Calculated properties

DFT (r2SCAN) run on tetragonal ordered Mg2Si0.5Ge0.5 [P4/mmm] finished: G_VRH = 50.88 GPa, modulus of elasticity (Hill average) = 118.2 GPa, Hill-averaged Poisson ratio = 0.161, longitudinal wave velocity of the polycrystalline aggregate = 6.997 km/s, S-wave velocity of the polycrystalline material = 4.447 km/s, elastic Debye temperature θD = 525.2 K
DFT (PBE) run on orthorhombic ordered Si0.5Ge0.5 [Pmma] finished: unit-cell edge length a = 3.963 Å, b-axis length = 3.973 Å, c lattice constant = 5.609 Å, D_calc = 3.787 g/cm^3, mean nearest-neighbor separation = 2.410 Å, minimum pair distance r_min (H atoms omitted) = 2.389 Å
DFT (PBE) run on rhombohedral Al3B2P2As3(11-20) surface [R3m], t_film = 7.5 Å finished: surface energy γ = 0.7 J m⁻²
DFT (PBEsol) run on cubic AlN(110) surface [F-43m], t_film = 13.9 Å finished: electron affinity χ = 3.0 eV [observed: AlN (P63mc): electron affinity = 1.9 eV]
DFT (LDA) run on orthorhombic TaAlB4 [Pmmm], Pb_Al, substituted fraction x = 1/4 (remark: doubtful: it includes the strain energy of another functional's geometry) finished: substitution energy = 5.8 eV
DFT (PBEsol) run on orthorhombic Mg2ZnO3 [Immm], neutral v_Zn, biaxial ε∥ = +1.5% in (001) ({110} in cubic indices), 30 atoms/cell, μi from the pure elements finished: ΔEf = 4.9 eV
PBE+D3(BJ) run on trigonal ordered W0.5Mo0.5S1.5Se0.5 [P3m1], Bi_Se, substituted fraction x = 1/4 finished: unit-cell edge length a = 3.184 Å, c lattice constant = 12.50 Å, average bond length at the dopant site (3 nearest neighbors) = 2.870 Å, lattice volume change on a per-atom basis = 2.047 %
SevenNet-0 (machine-learned potential) run on trigonal CSi3 [P3m1], As_Si (next to 1 C), substituted fraction x = 1/27 finished: substitution energy = 0.2 eV
EAM (force field) run on tetragonal CoNiAl2(110) surface [P4/mmm], t_film = 8.2 Å finished: surface energy γ = 2.4 J m⁻²
DFT (r2SCAN) run on RuVO4 [Cmmm], (010) surface, 13.1 Å film (remark: doubtful: it includes the strain energy of another functional's geometry) finished: surface energy γ = 0.7 J m⁻²
DFT (PBEsol) run on tetragonal YNi2Si2 [I4/mmm], Ag_Ni, substituted fraction x = 1/10 (remark: doubtful: it includes the strain energy of another functional's geometry) finished: substitution energy = 1.5 eV
PET-MAD-S 1.6+D3(BJ) (machine-learned potential) run on trigonal ZrSnSe4 [P-3m1], neutral v_Sn, 24 atoms per supercell, pure elements as reference finished: ΔEf = 3.3 eV
DFT (PBEsol) run on ordered MoSe0.25S0.75Te, 2D form (remark: doubtful) finished: E_vac − E_VBM = 5.8 eV
PBE0@PBE run on high-temperature tetragonal NbPO5(100) surface, t_film = 16.1 Å finished: E_vac − E_VBM = 9.3 eV
HSE06@PBE run on wurtzite GaN [P63mc], (10-10) surface, 5.6 Å film finished: theoretical min. direct gap = 3.075 eV [observed: bulk GaN (wurtzite, P63mc): band gap = 3.5 eV (300 K)]
r²SCAN+rVV10 run on Heusler MnNi2Sb [Fm-3m], (110) surface, 6.3 Å film finished: mean density of states in a window of roughly ±0.2 eV centred on EF = 0.689 states/eV per atom, DOS spin polarization near EF = -19.44 %, highest spin magnetic moment among all atomic sites = 4.068 μ_B
MACE-MPA-0 (machine-learned potential) run on In4GaAs2Sb3 [Cm], neutral In vacancy (site 4 of 4), 30-atom cell, from the pure elements finished: ΔEf = 1.1 eV
DFT (PBE) run on Mo3B2 [P4/mbm] finished: unit-cell edge length a = 6.019 Å, c lattice constant = 3.159 Å [observed: a = 6, c = 3.1 Å (tetragonal)]
DFT (PBEsol) run on InN, (11-20) surface slab, t ≈ 7 Å, outermost In atoms replaced with Ga finished: E_vac − E_VBM = 5.7 eV
DFT (r2SCAN) run on MgZnO2 [I41/amd], neutral O vacancy, 32-atom cell finished: mean outward relaxation of the nearest neighbours around the defect = -0.063 Å, maximum atomic displacement in the host lattice = 0.428 Å
DFT (PBEsol) run on monoclinic IrNi2CuPtAl5 [Cm] finished: ΔEf = -0.6 eV/atom
DFT (r2SCAN) run on CdZrN2 [R-3m], O substituting for N, 1 in 14 (remark: doubtful: it includes the strain energy of another functional's geometry) finished: substitution energy = -2.0 eV
DFT (LDA) run on monoclinic ordered Hf0.75Ti0.25S2 [P2/m], 2D form, 2-layer slab finished: E_vac − E_VBM = 6.4 eV
HSE06@PBE run on BP, (110) film, about 8 Å thick, with As for the outermost P finished: electron affinity χ = 4.4 eV
DFT (PBEsol) run on phenacite-type Ge3N4, neutral v_Ge, in the germanium-rich limit, using a cell of 28 atoms finished: ΔEf = 9.5 eV
DFT (PBEsol) run on zinc-blende GaAs [F-43m], neutral As_Ga, 32 atoms/cell finished: mean outward relaxation of the nearest neighbours around the defect = 0.120 Å, maximum atomic displacement in the host lattice = 0.120 Å
SevenNet-l3i5+D3(BJ) (machine-learned potential) run on ZrSn3S8 [C2/m], sheet, 2 layers finished: cleavage energy = 0.3 J m⁻²
DFT (PBE) run on baddeleyite-type TiO2 [P21/c], Nb_Ti, Nb doping level: 12.5% (remark: doubtful: the moment doesn't fit the electron count, so bands are partly filled on this k-mesh) finished: total spin magnetic moment of the cell = 0.681 μ_B, highest spin magnetic moment among all atomic sites = 0.094 μ_B
DFT (PBE) run on tetragonal Ba4Zr2TiNbO12 [I4/mmm] finished: formation energy referenced to the P4/mmm phases of Ba2ZrTiO6 and Ba2ZrNbO6 = -5.314 meV per atom
PET-OMat-S (machine-learned potential) run on Hf2IrAgSn2 [R3m], neutral Hf interstitial, 24-atom cell, from the pure elements finished: ΔEf = 1.3 eV
DFT (PBEsol) run on In3Al2GaSe6, 2D form finished: directionally averaged hole effective mass (harmonic mean) = 2.847 m₀, ΔE_mix vs. isostructural 2D InGaSe2 and 2D InAlSe2 = -7.868 meV per atom
DFT (r2SCAN) run on β-SiC(110) surface, H-capped slab of thickness 12.3 Å finished: E_vac − E_VBM = 5.3 eV